Simulation summary

Formula; System; Method; d_min(O_molecule–W_surface) [Å]; d_min(Mo_molecule–W_surface) [Å]; z(Mo, precursor) − z(top heavy atom, undisturbed layer) [Å]; Bader net charge of the adsorbate [e]
clean (110) surface of tungsten; "MoOCl4 adsorbed on a full inhibitor layer of bis(dimethylamino)dimethylsilane (bound by SiMe2(NMe2)2 → SiC4H12N* + C2H6N*; 1.3 per nm²), less one molecule per cell,, 1.48 nm² supercell"; r2SCAN+rVV10; 2.02; 2.61; -1.5; -2.46